First-principles data

Q: What does DFT-PBEsol give for In6AlGa3P10 (space group Pm, monoclinic)?
A: The mean electron effective mass is 0.09 electron masses.

Task: estimate the vdW-DF2 result for Co replacing Sc in Sc2C (space group P-3m1, trigonal) (1 out of 18).
Answer: density of states within about 0.4 eV of the Fermi level 0.861 states/eV per atom

Task: estimate the r²SCAN-L result for the (001) surface of CrCo (space group Pmma, orthorhombic) (8.6 Å slab).
Answer: work function 4.24 eV

Task: estimate the r²SCAN+rVV10 result for a neutral Pt-on-Ni antisite defect (next to 1 Ge and 5 Si) in PtNi5GeSi5 (space group Pm, monoclinic) (supercell of 24 atoms).
Answer: density of states within about 0.4 eV of the Fermi level 0.248 states/eV per atom